DFT results

PET-MAD-S 1.6 (machine-learned potential) run on niobium gallium carbide MAX phase [P6_3/mmc], +1.2% biaxial strain in the (11-20) plane finished: V/N = 15 Å³/atom